Cu [Fm-3m], Ag-C pair (Ag on Cu's site and interstitial C), 108-site supercell by r2SCAN => pair separation r(Ag–C) for the most stable structure identified 3.06 Å
gaseous Ag(CNMe), name: (methyl isocyanide)silver by ωB97X-D3(BJ) => Ag(center)–C(ligand) distance 2.305 Å
gaseous AgMe by PBE0-D3(BJ) => coordination bond length Ag-C, central atom to ligand 2.091 Å, intrinsic atomic orbital charge on the central Ag 0.30 e, Bader partial charge on the Ag centre 0.20 e
gaseous Ag(CO), name: carbonylsilver by ωB97X-D3(BJ) => r(Ag-C) 2.668 Å
gaseous Ag(dmp), dmp: 3-dimethylaminopropyl by PBE0-D3(BJ) => coordination bond length Ag-C, central atom to ligand 2.126 Å, coordination bond length Ag-N, central atom to ligand 2.732 Å, intrinsic atomic orbital charge on the central Ag 0.33 e, Bader partial charge on the Ag centre 0.22 e